Calculated properties

With B1WC, we obtain for monoclinic InGaS2 (No. 15) a calculated Eg of 1.00 eV. Calculations on the (110) facet of tetragonal VRu3Si2 (No. 123) (film thickness 6.2 Å) with HSE06 yield a calculated Eg of 0.00 eV. Calculations on trigonal HfZr2S6 (No. 162) with HSE12 yield a calculated Eg of 1.98 eV. Calculations on monoclinic Co2Cu3 (No. 12) with PBEsol yield a calculated Eg of 0.00 eV. With HSEsol, we obtain for monoclinic AuPS2 (No. 6) a calculated Eg of 1.46 eV. Calculations on the (001) facet of tetragonal Rh4InSn6 (No. 121) (film thickness 9.7 Å) with vdW-DF2 yield a calculated Eg of 0.00 eV. With HSE06, we obtain for the (100) facet of tetragonal Li2AgAsS4 (No. 121) (film thickness 5.5 Å) a calculated Eg of 3.17 eV. Calculations on hexagonal Sc3Pt2Ag3 (No. 189) with r2SCAN+SOC yield a calculated Eg of 0.00 eV. Calculations on the (101) facet of tetragonal Cs2TeI4 (No. 139) (film thickness 19.3 Å) with HISS yield a calculated Eg of 2.86 eV. Calculations on the (100) surface of Mg2In5Bi (Pbam) (13.6 Å film) with HSE06 yield a calculated Eg of 0.00 eV. Calculations on tetragonal SrLiTeF (No. 129) with PBEsol yield a calculated Eg of 2.53 eV. Calculations on a thin film exposing the (110) face of NiAl5 (ca. 8 Å thick, outermost aluminum exchanged for cobalt) with PBEsol yield a calculated Eg of 0.00 eV. With HISS, we obtain for trigonal CoAu2AgIn (No. 156) a calculated Eg of 0.00 eV. With vdW-DF-cx, we obtain for the (001) facet of monoclinic TaW2 (No. 12) (film thickness 18.2 Å) a calculated Eg of 0.00 eV. With HISS, we obtain for a thin film exposing the (11-20) face of CdInPSe (about 8 Å thick, orientation given in the ordered crystal's axes, with antimony in place of the outermost phosphorus) a calculated Eg of 2.27 eV. With LDA, we obtain for monoclinic La3CuO6 (No. 10) a calculated Eg of 0.79 eV. With HSE06, we obtain for Sr3Au4Cu2 (C2/m) a calculated Eg of 0.00 eV. Calculations on Nb2MnSi2 (P4/mbm) with HISS (remark: not the ground state) yield a calculated Eg of 0.00 eV. With HSE06, we obtain for the (010) facet of triclinic Mg2Pt3Pd8 (No. 2) (film thickness 5.9 Å) a calculated Eg of 0.00 eV. Calculations on a thin film exposing the (10-10) face of HfNbCSn (ca. 8 Å thick, outermost tin exchanged for aluminum) with HSE06 yield a calculated Eg of 0.00 eV. Calculations on antifluorite Be2C with r2SCAN yield a calculated Eg of 1.53 eV. Calculations on tetragonal NiIn3 (No. 136) with PBEsol yield a calculated Eg of 0.00 eV. Calculations on the (0001) facet of trigonal Cs2ThI6 (No. 164) (film thickness 20.5 Å) with PBEsol yield a calculated Eg of 3.08 eV. With HISS+SOC, we obtain for the (100) facet of tetragonal CdZn4Te5 (No. 82) (film thickness 19.4 Å) a calculated Eg of 2.14 eV.